First-principles data

crystal & space group & case & functional & remark & result \\
\hline
porous organosilicate glass (SiCOH) with two methyl groups to three Si (modelled as Si27C18O45H54) & - & one Ar atom, at one cell's lowest site, centred 2.85 Å from the nearest atom of the undisturbed glass, closest contact Ar to H 2.89 Å & PBE0-D3(BJ) on r²SCAN+rVV10 geometries & not checked against measurements; the glass is a bond-switching model & solution energy (from the free gas, negative if bound) -0.16 eV \\
alpha-quartz GeO2 & P3121 & Cl migration by the vacancy mechanism, path: the lowest for long-range travel along one line, on O's site, paired with a vacancy of O, charge +1 & PBEsol & a rival form or path lies close; not checked against measurements & lowest principal value of the saddle's elastic dipole less the ground state's orientation average (positive if it expands the crystal) -2.8 eV; middle principal value of the saddle's elastic dipole less the ground state's orientation average (positive if it expands the crystal) -0.5 eV; highest principal value of the saddle's elastic dipole less the ground state's orientation average (positive if it expands the crystal) 2.0 eV \\
gaseous SiMe(SiH3) & - & name: methyl(silyl)silicon & CCSD(T)//ωB97X-D3(BJ) & not checked against measurements & vertical ionization energy 8.29 eV; adiabatic ionization energy 7.75 eV; vertical electron affinity 1.10 eV; adiabatic electron affinity 1.30 eV; anion vertical detachment energy 1.40 eV \\
two-atom system of uncharged Cl and Pt in free space & - & lowest electronic state found, relative to the separate atoms & scalar-relativistic Hartree-Fock & not checked against measurements; lacks spin-orbit coupling, which matters here & interaction energy (1.6 Å apart) 6.890 eV; interaction energy (1.8 Å apart) 1.084 eV; interaction energy (2 Å apart) -1.138 eV \\
2H-MoSe2 & P63/mmc & N on Se's site, with the pure elements as reservoirs & r²SCAN+rVV10 with HSE06 band edges & not checked against measurements & formation energy with Fermi level in mid gap 1.31 eV; most stable charge with Fermi level in mid gap -1 e \\
WOF⁻(g) → WO(g) + F⁻(g) & - & - & ωB97M-V//ωB97X-D3(BJ) & not checked against measurements; a ground state's spin is unsure & dissociation energy at 0 K 4.37 eV \\
α-cristobalite SiO2(101) with 4.9 single silanols per nm² & - & band of the O-H stretch of weakly hydrogen-bonded OH bonded to Si (the higher in wavenumber of 2 such; 2 modes per cell) at the reacting site after the step O-H* + HfCl4 → O-HfCl3* + HCl, 1.6 nm² cell & rev-vdW-DF2 & the product may have lower forms & mean length of the stretching bonds 0.974 Å \\
gaseous ZrCp2Me⁻ & - & singlet, anion of: bis(cyclopentadienyl)(methyl)zirconium & ωB97X-D3(BJ) & a ground state's spin is unsure & Hirshfeld charge on the Zr atom 0.26 e; Hirshfeld charge on each cyclopentadienyl ligand -0.44 e; Hirshfeld charge on the methyl ligand -0.37 e \\
brookite TiO2 with 1 Al for Ti and 1 Cl for O in 8 formula units & - & lowest arrangement found, stress-free & LDA & the same calculation in r2SCAN+rVV10 missed its lab check; these methods wrongly put other TiO2 phases below rutile; the brookite cell's phonons weren't tested & energy relative to the rutile phase -33.3 meV per formula unit \\
free-standing 2H-WSe2 monolayer containing F_Se next to V_Se in the opposite Se sublayer & - & - & r²SCAN+rVV10 & - & most stable charge with Fermi level in mid gap 0.00 e \\
reactant complex of the gas-phase insertion MoH2Cp2 + SiH2 → MoH(SiH3)Cp2 & - & singlet & r²SCAN-D4//ωB97X-D3(BJ) & not checked against measurements & enthalpy at 298 K relative to the separated reactants -113.6 kJ/mol \\
gas-phase ion-pair formation e⁻ + MoCpCl2 → MoCpCl⁺ + Cl⁻ + e⁻ & - & - & r²SCAN-D4//ωB97X-D3(BJ) & not checked against measurements & thermochemical threshold energy at 0 K 6.94 eV \\